Simulation summary

Task: estimate the r2SCAN+rVV10 result for the band of the antisymmetric Hf-Cl stretch of Cl bonded to Hf (one mode per cell) at the reacting site after the step Hf-O-H* + HfCl4 → Hf-O-HfCl3* + HCl (earlier: HfCl4 binds at O-H and loses Cl as HCl, then H2O replaces the grafted group's Cl with OH, releasing HCl (three times)) on SiO2(101) (α-cristobalite, 4.9 single silanols/nm²) (A_cell = 1.6 nm²) (remark: such values missed their lab check in r2SCAN+rVV10; the product may have lower forms; less sure, as it couples to atoms that were held).
Answer: harmonic wavenumber 312 cm-1